With r2SCAN+rVV10, we obtain for MoCl5 adsorbed on a full inhibitor layer of aniline (bound by aniline → C6H6N* + ½ H2; 3.3 per nm²) on Ru(10-10) (clean surface) (surface cell area 0.92 nm²) (remark: not checked against measurements; r2SCAN+rVV10's magnetism here may be an artefact; the adsorbed precursor is ionized, so this holds only at about one per cell) a non-dissociative adsorption energy (negative if bound) of -2.10 eV.